Simulation summary

Calculations on ordered CuIn0.5Ga0.5O2 (space group R-3m, #166) with GGA-PBEsol yield an energy of formation of -1.2 eV/atom. With r²SCAN, we obtain for the copper zinc oxide CuZnO2 (space group P3m1, #156) (+2% strain along the [1-100] axis, no transverse cell relaxation) a mean distance to the nearest neighbour of 1.953 Å, a shortest distance from Zn to its first shell of neighbours of 1.959 Å and a longest distance from Zn to its first shell of neighbours of 2.022 Å.